Calculated properties

crystal & symmetry & case & method & remark & result \\
\hline
RhTe5 & Cmmm & at 1.5 GPa & r2SCAN+rVV10 & - & lattice constant a 4.004 Å; b-axis lattice constant 14.07 Å; unit-cell parameter c 5.888 Å; calculated density 7.417 g cm⁻³; mean distance to the closest neighbouring atom 2.813 Å; average Rh-site bond length (6 nearest neighbors) 2.751 Å \\
PdRb₂OSe & Imm2 & - & r2SCAN+D3(BJ)-ATM & doubtful: differences from other cells or methods may come from unequal k-meshes, smearings or other settings & static dielectric constant 8.8 \\
Rb2HgSe2 & I4/mmm & - & r2SCAN & - & directionally averaged hole effective mass (harmonic mean) 1.144 m₀ \\
Ga₂Cs₂As₂O & C2/m & applied [100]–[010] shear of +2.25% & PBE0 & - & min. optical phonon freq. at Γ (imag. as negative) 46.85 cm⁻¹ \\
Cu₂RhMo & P4/mmm & same cell size and shape as TiRhCu₂ & r2SCAN & - & mean distance to the closest neighbouring atom 2.555 Å; average Mo-site bond length (12 nearest neighbors) 2.648 Å \\
MoCdF₆ & R3̄ & - & r2SCAN & doubtful: two programs disagree under PBEsol & average volume per atom 14.7 Å^3/atom \\
SnZnPAs & I2₁2₁2₁ & - & PBEsol & - & bulk modulus K 67 GPa \\
GaAl3N4 & C2/m & at 4 GPa & PET-OMat-S (machine-learned potential) & - & directionally averaged lattice thermal conductivity κ_L at room temperature 22.13 W/m·K; orientation-averaged phonon thermal conductivity at room temperature for isotopically pure material 22.27 W/m·K \\
GaAuMgSr & R3m & - & LDA & doubtful & average band velocity magnitude at E_F 4.708 10⁵ m/s \\
In2GaP2As & I-4m2 & - & r2SCAN & without LO-TO splitting & top zone-centre optical mode 335 cm⁻¹ \\
Sc₄Gd & I4/mmm & - & MACE-MPA-0 (machine-learned potential) & not the ground state & C44 37.01 GPa; ν_VRH 0.282; polycrystalline P-wave velocity 4.251 km s⁻¹; v_t (polycrystal) 2.343 km s⁻¹; elastic Debye temperature θ_D 261.6 K \\
Zn₂BeSe₂Te & P3m1 & - & PET-OMat-S+D3(BJ) (machine-learned potential) & - & E_f -0.56 eV/atom \\
HgAu₂GeTe₄ & I4̄2m & +1% strain applied along the [100] axis & r2SCAN+SOC & - & D(E) averaged from about 0.2 eV below to about 0.2 eV above E_F 0.100 states/eV per atom \\
W₂Cr₇V₃ & Immm & - & r2SCAN & - & E_f 0.09 eV/atom \\
Zr₃Li & Cmcm & - & PBEsol & - & average volume per atom 21.0 Å^3/atom \\
TiSi₄C₅ & I4̄ & - & PET-OMAD-S (machine-learned potential) & - & E_f -0.15 eV/atom \\
PdNb & Pmma & - & LDA & - & D(E) averaged from about 0.2 eV below to about 0.2 eV above E_F 0.897 states/eV per atom; average band velocity magnitude at E_F 3.903 10⁵ m/s \\
Cd₄HgSeTe₄ & R3m & - & r2SCAN & - & calculated band gap E_g 0.39 eV \\
GeSn₄C & Cm & 3 GPa & PBEsol & without LO-TO splitting & top zone-centre optical mode 619 cm⁻¹ \\
Al6P3As2Sb & P-4m2 & - & PBEsol & - & directionally averaged hole effective mass (harmonic mean) 0.370 m₀; Voigt–Reuss–Hill shear modulus 39.88 GPa; Hill-averaged Young's modulus 101.7 GPa; C11 137.4 GPa; C12 32.05 GPa \\
PdNi & R3̄m & same cell size and shape as NiCu & PET-OMat-S (machine-learned potential) & without LO-TO splitting & top zone-centre optical mode 369 cm⁻¹ \\
NbGa & Cmcm & -1% biaxial strain in the (010) plane & r2SCAN & - & lattice constant a 3.507 Å; b-axis lattice constant 9.996 Å; unit-cell parameter c 3.710 Å; calculated density 8.305 g cm⁻³; mean distance to the closest neighbouring atom 2.534 Å; shortest Nb–neighbor distance in the first coordination shell 2.641 Å \\
Hf₂SnS₂Se₄ & C2 & - & r2SCAN+D3(BJ) & - & conduction-band effective mass 0.46 m₀ \\
AuAg₂ & Cmcm & - & r2SCAN & - & intrinsic resistivity at 300 K 3.2 uOhm cm \\